According to rev-vdW-DF2, cymene adsorbed on Ru(0001) (cymene: p-cymene) has a zero-point energy change on adsorption of -0.1 eV, a net Bader charge on the adsorbate of -0.31 e, a work function change on adsorption (one adsorbate per 1.59 nm²) of -1.04 eV and a highest harmonic wavenumber of the adsorbate of 3092 cm-1.

At the rev-vdW-DF2 level, WO2Cl on tetragonal WSi2(112) with Si termination shows a zero-point energy change on adsorption of 0.04 eV, a net Bader charge on the adsorbate of -1.67 e, a work function change on adsorption (one adsorbate per 1.24 nm²) of 0.54 eV and a highest harmonic wavenumber of the adsorbate of 597 cm-1.